Computed values

Task: estimate the r²SCAN+rVV10 result for the 3-cation-layer free-standing (0001) slab of hexagonal wurtzite ZnO (P63mc) (2×2 cell, with 2 × (F⁻ added on the positive face and H⁺ added on the negative face) per 36 Å² cell) (remark: not checked against measurements).
Answer: effective coordination number in cation layer 1, counted from the positively polarized surface 4.3, effective coordination number in cation layer 2, counted from the positively polarized surface 4.0 and effective coordination number in cation layer 3, counted from the positively polarized surface 3.8

Q: What does r2SCAN meta-GGA give for Cu self-diffusion along the coincidence interface of Cu(111) with N-terminated TiN(111) (matched at 4:3 surface cells, rotated by 30°, TiN strained by -2.4% and -2.4%) (remark: this method missed its lab check; an idealized interface; may depend on the cell's width)?
A: The Arrhenius activation energy for diffusion along [1̄01], including any point-defect formation term is 0.77 eV, the Arrhenius activation energy for diffusion along [12̄1], including any point-defect formation term is 0.77 eV and the change in diffusion activation energy from bulk to boundary (direction of lowest activation energy) is -1.19 eV.

Q: What does ωB97M-V/SMD//B3LYP-D4 give for the reaction of Si(OH)F₂-OH with the HF₂⁻ ion in water that breaks the Si-O bond (3 further explicit waters, etchant at 1 mol/L, associative path) (remark: this method missed its lab check)?
A: The ΔE_el(separated reactants → reactant complex) is -58.4 kJ/mol, the electronic energy of TS1 (Si–F bond formation) relative to the isolated reactants is -48.5 kJ/mol, the electronic energy of adduct IM1 with respect to the separated reactants is -80.0 kJ/mol, the electronic energy of the second transition state relative to the separated reactants (Si-O forms and H transfer) is -45.0 kJ/mol, the INT2 (adduct) electronic energy relative to infinitely separated reactants is -58.9 kJ/mol and the electronic energy of TS3 (Si–O bond cleavage and H transfer) relative to separated reactants is -44.9 kJ/mol.

Q: What does RPBE give for Pd lattice-matched in-plane to an V(110) substrate (remark: the same calculation in r2SCAN+rVV10 missed its lab check on wetting)?
A: The binding energy per atom of the first monolayer relative to free atoms (positive = bound) is 4.00 eV and the E_buried − E_overlayer per film atom, for the first monolayer under the top substrate layer is 0.92 eV.

Task: estimate the LAK on r²SCAN geometries result for a Ga atom (bonded to 5 O; 2.62 Å from the defect) at interstitial H (charge -1; as a hydroxyl; nearest metals Zn at 2.5 Å, Ga at 2.6 Å, Zn at 2.6 Å, Zn at 2.6 Å and In at 2.7 Å) in amorphous In-Ga-Zn-O (In:Ga:Zn = 3:1:2) (remark: such values missed their lab check; a learned potential made the glass; it may ionize in a larger cell; metals trap two of the electrons, and in HSE06 such forms are almost never as stable as charge +1; includes a lasting rearrangement of the glass).
Answer: ⁷¹Ga quadrupole coupling C_Q (eQV_zz/h) 11.3 MHz

Q: What does r²SCAN+rVV10 give for Ru(EtCp)2 adsorbed on hydroxylated rutile SnO2(110), with 4.7 terminal OH and 4.7 bridging OH per nm² (coverage 0.78 per nm², intact) (remark: not checked against measurements; the gap nearly closes, so it's sensitive to the cell and method; depends on the slab's thickness)?
A: The adsorption energy, defined as E(adsorbate/surface) − E(surface) − E(free adsorbate) is -0.85 eV.

Task: estimate the r2SCAN meta-GGA result for an H atom (of a hydroxyl; nearest O at 0.976 and 2.00 Å; its O has Zn at 2.08 Å (which has 4 O), In at 2.21 Å (6 O), In at 2.47 Å (6 O)) at an O vacancy holding two H (charge +2; as one H on metal and a hydroxyl; the missing O was bonded to 1 In, 1 Ga and 1 Zn; nearest metals Ga at 1.6 Å, Zn at 2.0 Å, Zn at 3.0 Å, In at 3.0 Å and In at 3.6 Å) in low-density amorphous InGaZnO₄ (5.24 g/cm³) (remark: such values missed their lab check, which had only other elements; a learned potential made the glass).
Answer: C_Q (e²qQ/h) of ²H 0.267 MHz and EFG tensor asymmetry 0.05

Q: What does transition-state theory on HSE06-D3(BJ)//r²SCAN+rVV10 give for the reaction O-H* + RuCpEt(CO)2 → O-Ru(C5H5)(CO)2* + C2H6 (RuCpEt(CO)2 = dicarbonyl(cyclopentadienyl)(ethyl)ruthenium) on Cu₂O(100) with 5.6×10¹⁴ cm⁻² bridging OH (copper native oxide model) (1.43 nm² cell, gas at 10 Pa) (remark: r2SCAN+rVV10 missed its lab check on sticking probabilities; with estimated vibrations)?
A: The log10 of the net rate per site in s⁻¹ at 150 °C, ignoring competing reactions is -15.9, the log10 of the net rate per site in s⁻¹ at 250 °C, ignoring competing reactions is -13.2, the log10 of the net rate per site in s⁻¹ at 350 °C, ignoring competing reactions is -11.4 and the log10 of the net rate per site in s⁻¹ at 450 °C, ignoring competing reactions is -10.0.

Q: What does optB88-vdW//r²SCAN+rVV10 give for HfCl4 adsorbed on a full inhibitor layer of HCOOH (bound by HCOOH + NH2* → CHO2* + NH3; 4.3 per nm²) on amorphous Si3N4 with 4.3 NH2 and 4.3 NH per nm² (1.16 nm² cell) (remark: not checked against measurements; one patch of a glass that a learned potential made; the slab has a lower form)?
A: The adsorption energy for molecular (undissociated) adsorption, negative if favourable is -1.57 eV.

Task: estimate the DD-PBE0 result for fluorine interstitial (F_i) in a-In-Ga-Zn-O with In:Ga:Zn = 5:1:3 (at a site where it rests at charge -1 as a fluoride ion, with F bonded to In at 2.14 Å, Zn at 2.21 Å, Fermi level at the conduction band minimum, against ½F2) (remark: a learned potential made the glass; not checked against measurements; one site in one model).
Answer: E_form, charge state -1 -3.10 eV

Q: What does transition-state theory on optB88-vdW//r²SCAN+rVV10 give for the reaction C6H11O* + H2O → C6H12O + OH* at a full inhibitor layer of 3-hexyne (bound by hexyne + H* → C6H11*; 2.5 per nm²) on a-HfO₂ with an OH site density of 6.7 sites/nm² (1.19 nm² cell, gas at 10 Pa) (remark: r2SCAN+rVV10 missed its lab check on layers' densities and losses; one patch of a glass that a learned potential made)?
A: The E_a(from adsorbed state, 250 °C) in the Arrhenius rate law is 0.78 eV, the common logarithm of the forward reaction rate coefficient (per second, from the adsorbed state) at 250 °C is 5.2, the common logarithm of the rate coefficient for the reverse process (per second) at 250 °C is 12.7, the Arrhenius-form activation energy for release of the gaseous product from the surface at 250 °C is 0.76 eV, the log10[k_des(product) (s⁻¹)] at 250 °C is 11.0 and the decadic logarithm of the reaction probability per incident molecule at 250 °C is -4.7.

Task: estimate the r2SCAN meta-GGA result for hydrogen interstitial (H_i) in a-In-Ga-Zn-O with In:Ga:Zn = 2:1:2 (charge +1, as a hydroxyl whose O is bonded to Zn at 1.97 Å, In at 2.25 Å, with the next O 1.79 Å from H) (remark: a learned potential made the glass; this method's wavenumbers just missed their lab check).
Answer: O-H stretching vibration wavenumber without anharmonic correction 3350 cm⁻¹, d(O–H) 0.983 Å and H Bader charge 0.59 e